Computed values

WMoSTe3 (P3m1, no. 156), neutral Te vacancy (site 3 of 3), 24-atom supercell, referenced to the pure elements / rVV10 / ΔEf: 2.52 eV